DFT results

Calculations on a Ti(C6H6)2/purge/AlCl3/purge/H2/purge thermal ALD cycle for TiAl on γ-TiAl(110) (Al-terminated) (doses: 10 Pa for 2 s then 100 Pa for 10 s then 100 Pa for 10 s, with 5 s purges) with a mean-field microkinetic model on RPBE//rev-vdW-DF2 (worse than guessing on published processes) (remark: this model missed its lab check; the model has no sink for the precursor's carbon, so any that stays limits growth; saturation is unsure, as dense layers rebuild the surface; etching; that may be false, as this functional puts deposition too far uphill; the amount may depend on the film's assumed reach) yield a net number of Al atoms deposited per unit area per cycle at 300 °C of -7.5 atoms/nm², a net number of Ti atoms deposited per unit area per cycle at 300 °C of -7.5 atoms/nm², a net number of Al atoms deposited per unit area per cycle at 400 °C of -7.5 atoms/nm² and a net number of Ti atoms deposited per unit area per cycle at 400 °C of -7.5 atoms/nm².